Computed values

Calculations on the Mg-N pair (Mg_B–N_B) in h-BN [P6_3/mmc] (at the measured lattice, charge +2, spin 1/2, about C1 symmetry, nucleus: B with 3 N at 1.43 to 1.46 Å, 1.43 Å from the atom with the most spin) with hybrid DFT (HSE06) (remark: in a test radical the isotropic part was over 25% off the all-electron value) yield a smallest-magnitude principal value of the ¹¹B hyperfine tensor of -4.32 MHz, an intermediate-magnitude principal value of the ¹¹B hyperfine tensor of -18.6 MHz, a largest-magnitude principal value of the ¹¹B hyperfine tensor of -22.0 MHz and a core-polarization correction to the ¹¹B Fermi-contact hyperfine coupling of 0.31 MHz.
With hybrid DFT (HSE06), we obtain for the B-Hf pair (B_Si–Hf_Si) in beta-Si3N4 [P6_3/m] (charge 0, spin 1/2, about Cs symmetry, nucleus: B with 4 N at 1.56 to 1.69 Å, part of the defect, 1.59 Å from the atom with the most spin) (remark: in a test radical the isotropic part was over 25% off the all-electron value) a smallest-magnitude principal value of the ¹¹B hyperfine tensor of -13.5 MHz, an intermediate-magnitude principal value of the ¹¹B hyperfine tensor of -19.0 MHz, a largest-magnitude principal value of the ¹¹B hyperfine tensor of -20.6 MHz and a core-polarization correction to the ¹¹B Fermi-contact hyperfine coupling of 1.91 MHz.
With hybrid DFT (HSE06), we obtain for the B-Ca pair (B_Al–Ca_Al) in AlN (charge 0, spin 1/2, about Cs symmetry, nucleus: B with 3 N at 1.44 to 1.54 Å, part of the defect, 2.84 Å from the atom with the most spin) (remark: in a test radical the isotropic part was over 25% off the all-electron value) a smallest-magnitude principal value of the ¹¹B hyperfine tensor of -0.09 MHz, an intermediate-magnitude principal value of the ¹¹B hyperfine tensor of -0.26 MHz, a largest-magnitude principal value of the ¹¹B hyperfine tensor of 1.57 MHz and a core-polarization correction to the ¹¹B Fermi-contact hyperfine coupling of 0.82 MHz.
Calculations on the Al-B pair (Al_Si–B_C) in 4H-SiC (4H polytype, charge -1, spin 1/2, on the hexagonal site of Si and the quasi-cubic site of C, about Cs symmetry, nucleus: B with 3 Si at 1.91 Å and 1 Al at 2.12 Å, part of the defect and with the most spin) with hybrid DFT (HSE06) (remark: in a test radical the isotropic part was over 25% off the all-electron value) yield a smallest-magnitude principal value of the ¹¹B hyperfine tensor of -11.1 MHz, an intermediate-magnitude principal value of the ¹¹B hyperfine tensor of -11.5 MHz, a largest-magnitude principal value of the ¹¹B hyperfine tensor of 82.1 MHz and a core-polarization correction to the ¹¹B Fermi-contact hyperfine coupling of -40.9 MHz.